Calculations on ScRbGeBr₆ (P312) with mBEEF yield an E_f of -1.60 eV atom⁻¹.
With HISS, we obtain for Al₄N₂PAs (I4̄2m) an average volume per atom of 15.0 A^3/atom.
With WC, we obtain for Ti3TaSn2 (P-3m1) an E_f of -0.36 eV atom⁻¹.
With DFT-PBEsol, we obtain for In₃Al₄P₄Bi₃ (R3m) (remark: without LO-TO splitting) a top zone-centre optical mode of 459 1/cm.
Calculations on CuAuYMg (F4̄3m) with DFT-PBEsol yield a calculated E_g of 0.00 eV.
With hybrid DFT (HSE06), we obtain for Y₃MgC (Pm3̄m) (with the lattice vectors of MgY₃O) a density of electronic states g(E) within roughly 0.2 eV on either side of the Fermi level of 1.069 states/eV per atom.
With r2SCAN+rVV10, we obtain for VTe₂ (R3m) a magnetic moment of 0.33 μB per atom.
With DFT-PBEsol, we obtain for Na₂AsF₅ (I4mm) a conduction-band effective mass of 1.09 m0.
Calculations on Zn₃Pd₂Sc₃ (P6̄2m) with DFT (r2SCAN) yield an average volume per atom of 18.0 A^3/atom.
Calculations on PdRb₂H₆ (Fm3̄m) with DFT (r2SCAN) (remark: without LO-TO splitting) yield a top zone-centre optical mode of 1967 1/cm.
With SevenNet-l3i5 (machine-learned potential), we obtain for GaRuSr₂ (R3m) a Voigt–Reuss–Hill shear modulus of 6.46 GPa, a Young's modulus (Voigt–Reuss–Hill average) of 17.91 GPa, a stiffness matrix element C11 of 71.84 GPa, a stiffness matrix element C12 of 62.84 GPa, a stiffness matrix element C13 of 8.82 GPa and a stiffness matrix element C33 of 17.23 GPa.
With DFT-PBEsol, we obtain for ordered CuGaS₀.₅Te₁.₅ (C2) an average volume per atom of 24.4 A^3/atom.